First-principles data

formula  case  method  rise of the MoCl2 (at 197.96 fs) [Å]  rise of the MoCl2 (at 264.94 fs) [Å]
clean Mo(110) surface after addition of 4.8 Cl/nm²  recoil ejection of MoCl2 from the surface, kick along the outward normal to the group MoCl2 as a whole with ligands that it shared with its neighbours, which has 10 Mo-Mo and 4 Cl-Mo bonds to the surface and whose Mo lies 1.82 Å below the highest atom, 0.84 nm² cell at 0 K, one trajectory after a recoil of 9.885 eV  r²SCAN molecular dynamics  3.51  4.01